Ca and Ti co-doped wurtzite GaN (8.33% and 8.33% of cation sites, respectively), (0001) film at 0% biaxial strain, one quasi-random Ga40Ca4Ti4N48 cell by r2SCAN+rVV10 (remark: this method missed its lab check) -> ε∞,⊥ 5.77, ε∞ parallel to c 6.01
wurtzite Al0.67Sc0.33N with As on 8.33% of the anion sites, stress-free, one quasi-random Al32Sc16N44As4 cell by r2SCAN (remark: the same calculation in r2SCAN+rVV10 missed its lab check) -> ε∞,⊥ 5.54, ε∞ parallel to c 6.02
Sr and Zr co-doped wurtzite GaN (8.33% and 8.33% of cation sites, respectively), stress-free, one quasi-random Ga40Sr4Zr4N48 cell by r2SCAN+rVV10 (remark: this method missed its lab check) -> ε∞,⊥ 5.86, ε∞ parallel to c 6.04
Sr and Ti co-doped wurtzite GaN (25% and 25% of cation sites, respectively), stress-free, one quasi-random Ga24Sr12Ti12N48 cell by HSE06 (remark: the same calculation in r2SCAN+rVV10 missed its lab check) -> ε∞,⊥ 5.76, ε∞ parallel to c 5.75
Be and Hf co-doped wurtzite GaN (16.7% and 16.7% of cation sites, respectively), stress-free, one quasi-random Ga32Be8Hf8N48 cell by PBEsol (remark: the same calculation in r2SCAN+rVV10 missed its lab check) -> ε∞,⊥ 6.25, ε∞ parallel to c 6.48
Ca and Nb co-doped wurtzite GaN (8.33% and 4.17% of cation sites, respectively), stress-free, one quasi-random Ga42Ca4Nb2N48 cell by LDA (remark: the same calculation in r2SCAN+rVV10 missed its lab check) -> ε∞,⊥ 6.01, ε∞ parallel to c 6.19
Li and Ta co-doped wurtzite GaN (16.7% and 16.7% of cation sites, respectively), stress-free, one quasi-random Ga32Li8Ta8N48 cell by PBEsol (remark: the same calculation in r2SCAN+rVV10 missed its lab check; the gap is narrow, which makes responses unsure) -> ε∞,⊥ 7.03, ε∞ parallel to c 7.56